First-principles data

Crystal	Space group	Method	Formation enthalpy [eV atom⁻¹]
CaGe$_{2}$Zn$_{2}$	I4/mmm	vdW-DF2	-0.27
thortveitite-type Sc2Ge2O7	C2/m	r²SCAN	-2.77